First-principles data

Within rev-vdW-DF2//r²SCAN+rVV10, C2H6 adsorbed on bare α-quartz SiO2(0001), closed by siloxane bridges (coverage 0.70 per nm², intact) (remark: not checked against measurements) is found to have an energy of adsorption, negative when adsorption is favorable of -0.17 eV.

the aqueous cleavage of the Si-O bond of Si(OSiH3)2(OH)-OSiH3 (a cluster model of SiO2) by HF with HCl (3 further explicit waters, etchant at 1 mol/L, its parts already together, associative path) was studied in PBE0-D3(BJ)/SMD//B3LYP-D4 (remark: this method missed its lab check; in ωB97M-V/SMD it lies below a neighboring minimum, so is no barrier from that side), where its ΔG(separated reactants → TS2) at 25 °C (H transfer) equals 47.3 kJ mol⁻¹.

Within DFT-HSE06, the Li_Al–Ti_Al complex in wurtzite AlN (lowest formation energy configuration for each q) (remark: not checked against measurements) is found to have a charge-state -2 relaxation volume, Fermi level pinned to the valence band edge of 8.0 Å³, a charge-state -2 relaxation volume, Fermi level pinned to the conduction band edge of -6.0 Å³, a dE_f/dε_∥ ((001) biaxial strain, tension positive, charge state -2, EF = E_VBM) of -476 meV/%, a strain derivative of the defect formation energy for uniaxial stress along [100] (tensile strain positive), charge state -2, EF at the VBM, minimum over defect orientations of -170 meV/% and a max. dE_f/dε over orientations (uniaxial stress ∥ [100], tensile ε > 0, q = -2, EF = E_VBM) of -167 meV/%.

Within r²SCAN+rVV10, a top Co atom (originally bonded to 5 Cl) carrying 2 OCH3 (the surface has 2 Cl fewer) on CoCl2(10-14) (periodic surface cell, 1.49 nm² in area) is found to have a net Bader charge on the Co atom of 1.27 e, a summed ligand Bader charge of -1.22 e, an outward relaxation of the Co atom of -0.08 angstrom, a shortest Co–surface bond length of 2.35 angstrom and a no. of Co-surface bonds left of 3.

A H_i center in zinc-blende CdTe (lowest formation energy configuration for each q) was studied in DFT-r2SCAN (remark: not checked against measurements), where its charge-state +1 relaxation volume, Fermi level pinned to the valence band edge equals 21.3 Å³, its charge-state +1 relaxation volume, Fermi level pinned to the conduction band edge equals 34.0 Å³, its dE_f/dε_∥ ((001) biaxial strain, tension positive, charge state +1, EF = E_VBM) equals -35 meV/%, its strain derivative of the defect formation energy for uniaxial stress along [110] (tensile strain positive), charge state +1, EF at the VBM, minimum over defect orientations equals -20 meV/% and its max. dE_f/dε over orientations (uniaxial stress ∥ [110], tensile ε > 0, q = +1, EF = E_VBM) equals -15 meV/%.

Within ωB97M-V//PBE0-D3(BJ), gaseous Ru(allyl)2(cod) (cod: 1,5-cyclooctadiene) is found to have a multiplicity (2S + 1) of the ground state of 1.

An O atom (bonded to 2 In and 1 Ga at 1.86 to 2.07 Å) in amorphous 3:1:2 indium-gallium-zinc oxide (defect-free, melt-quenched sample 5) was studied in LAK on r²SCAN geometries (remark: such values missed their lab check; a learned potential made the glass), where its C_Q(¹⁷O) equals 4.36 MHz.

Within HISS, a vacant O site near the interface of the HfO2/SiO2 stack on the (001) face of Si (1.1 Å into the amorphous HfO2 from interface 2, the first interface of SiO2 with HfO2, total charge 0, reaction: the O vacancy + H2 → 2 H on its cations) (remark: one path at one site in one model; the start was held apart, and is no minimum; the H2 is bound to the site; not checked against measurements) is found to have a reaction energy (negative = exothermic) of -2.62 eV.

Within a collision-limit estimate on ωB97M(2)//PBE0-D3(BJ), the gas-phase reaction Cu(hfac)(py) → Cu(hfac) + pyridine (hfac: hexafluoroacetylacetonato, py: pyridine) (remark: not checked against measurements) is found to have a log10 k∞ (s⁻¹), upper bound, 200 °C of 0.0, a log10 k∞ (s⁻¹), upper bound, 300 °C of 3.3 and a log10 k∞ (s⁻¹), upper bound, 400 °C of 5.6.

Within transition-state theory on optB88-vdW//r²SCAN+rVV10, the reaction Ti(NMe2)4 → C8H23N4Ti* + H* (by C-H scission; Ti(NMe2)4 = tetrakis(dimethylamido)titanium) on clean cobalt (0001) surface (0.84 nm² surface unit cell, gas-phase pressure of 10 Pa) (remark: r2SCAN+rVV10 missed its lab check on sticking probabilities; crowded by its periodic images; with estimated vibrations) is found to have an Arrhenius activation energy of the surface reaction starting from the adsorbed state at 250 °C of 0.44 eV, a log10 of the rate constant from the adsorbed state in s⁻¹ at 250 °C of 8.5, a log10 kr (reverse reaction, kr in s⁻¹) at 250 °C of 7.3 and a log10 of the reactive uptake coefficient at 250 °C of 0.0.

Within PBE0-D3(BJ)//ωB97X-D3(BJ), the gas-phase dissociative ionization e⁻ + Ru(allyl)Cl(CO) → Ru(allyl)(CO) + Cl⁺ + 2 e⁻ (remark: not checked against measurements) is found to have a 0 K thermochemical limit for the reaction of 16.94 eV.

the aqueous deprotonation with ligand loss [Cu(C2H3O2)(H2O)5]⁺ → [Cu(C2H3O2)(OH)(H2O)3] + H2O + H⁺ (ligand, in any protonation state: acetate) was studied in LC-ωPBE-D3(BJ)/SMD//B3LYP-D4 with no outer waters and a literature proton hydration energy (remark: the same calculation in ωB97M-V/SMD missed its lab check; the method's mean absolute error on like measurements is 4.1 log units), where its pKa value at 25 °C equals 7.1.